At the r2SCAN level, KMgCl₃·6H₂O in C2/c, no. 15 shows a quadrupole coupling size (Mg) of 0.988 MHz and a highest NQR line (Mg) of 0.287 MHz.
At the r2SCAN+rVV10 level, Pt₂InTe₃ in P-3m1, no. 164 shows an interband ε2 (0.5 eV) of 46, an interband ε2 (0.75 eV) of 37, an interband ε2 (1 eV) of 40, an interband ε2 (1.25 eV) of 37, an interband ε2 (1.5 eV) of 30 and an interband ε2 (2 eV) of 24.